Simulation summary

Calculations on YScIn2N4 (R-3m) with PBEsol yield an elastic constant C13 of 98.31 GPa, an elastic constant C33 of 328.8 GPa, an elastic constant C44 of 75.88 GPa, a Poisson's ratio (Hill average) of 0.278, a longitudinal speed of sound in a polycrystal of 6.704 km/s and a transverse speed of sound in a polycrystal of 3.719 km/s.
With PBEsol, we obtain for HgGa2S2Se2 (C2) (+3% shear strain between [100] and [010]) an energy relative to the unstrained cell of 1.967 meV/atom and a shear stress of 0.885 GPa.
With LDA, we obtain for intermetallic ZrRuAg2 (I4/mmm) a volume of 16.1 Å³/atom.
Calculations on cesium rubidium telluride (CsRb3Te2) (P-4m2) with HSE06 yield a lattice constant a of 6.127 Å, a lattice constant c of 8.665 Å, a density of 3.290 g/cm³, a mean distance to the nearest neighbour of 3.741 Å and a mean distance from Te to its 8 nearest neighbours of 3.752 Å.
Calculations on intermetallic Ca2RuGa3 (R-3m) with PBEsol yield a lowest optical phonon at the zone centre (negative if imaginary) of 121.5 cm⁻¹, a resistivity from phonons at 300 K (in the basal plane) of 47.40 μΩ cm, a resistivity from phonons at 300 K (along c) of 49.05 μΩ cm, an electron-phonon coupling constant λ of 0.594 and an electrons' mean free path at 300 K of 3.070 nm.
With PBEsol, we obtain for BeHg3Se2Te2 (R3m) a volume of 28.6 Å³/atom.
Calculations on magnesium zinc arsenide (MgZn2As2) (P-3m1) with HSE06 yield a bulk modulus of 67 GPa.
Calculations on HfMoP (P-62m) with revTPSS yield a formation energy of -1.06 eV/atom.
Calculations on PNO (I212121) (+1.6% uniaxial strain along [100], other dimensions held) with r2SCAN yield an energy relative to the unstrained cell of 1.305 meV/atom and a uniaxial stress, positive in tension of 2.122 GPa.
With MS-B86bl, we obtain for intermetallic Zr2MoAu (Fm-3m) a volume of 19.0 Å³/atom.
Calculations on half-Heusler MgPdSb (F-43m) with r2SCAN yield a density of states within about 0.2 eV of the Fermi level of 0.397 states/eV per atom, a mean Fermi velocity of 8.455 10⁵ m/s, a Drude plasma energy (mean over directions) of 6.266 eV and a resistivity times mean free path, ρλ (mean over directions) of 11.48 10⁻¹⁶ Ω m².
With r2SCAN, we obtain for scandium sodium telluride (ScNaTe2) (R3m) an electron effective mass of 0.78 m_e.
With PET-OMat-S+D3(BJ) (machine-learned potential), we obtain for HfS2Se6TiZr2 (P1) a shear modulus (Hill average) of 27.89 GPa, a Young's modulus (Hill average) of 67.85 GPa, a highest zone-centre vibration of the computed cell of 313.1 cm⁻¹ and a Poisson's ratio (Hill average) of 0.216.
Calculations on GeSi7VW3 (P4mm) with r2SCAN yield a volume of 13.4 Å³/atom.
With LDA, we obtain for P2SSe2 (C2/m) (remark: doubtful: it relaxed to a cell whose proportions differ from the given one's by over 8%) a lowest optical phonon at the zone centre (negative if imaginary) of 62.97 cm⁻¹.
With PBEsol, we obtain for AgAsCu2O4 (Pmn21) a volume of 12.3 Å³/atom.